La2O5Re (I4/m) by HSE06 hybrid DFT => volume 15.0 Å³/atom
TeY2Zn (Cmcm) by optB86b-vdW => volume 26.1 Å³/atom
Ba2N3Nb (C2/c) by r2SCAN meta-GGA => volume 20.2 Å³/atom
IrSb2 (P21/c) by HSE06 hybrid DFT => volume 21.9 Å³/atom